DFT-r2SCAN gives Ni<sub>3</sub>Si (Pm-3m, No. 221) (L12 structure, in tension along [111], other stresses relaxed) (remark: past the first instability in r2SCAN) a length of the most stretched Ni–Si bond at 10% tensile strain of 2.601 Å, a length of the most stretched Ni–Si bond at 12.5% tensile strain of 2.640 Å, a length of the most stretched Ni–Si bond at 15% tensile strain of 2.681 Å, a length of the most stretched Ni–Si bond at 17.5% tensile strain of 2.722 Å, a length of the most stretched Ni–Si bond at 20% tensile strain of 2.764 Å and a length of the most stretched Ni–Si bond at 22.5% tensile strain of 2.806 Å.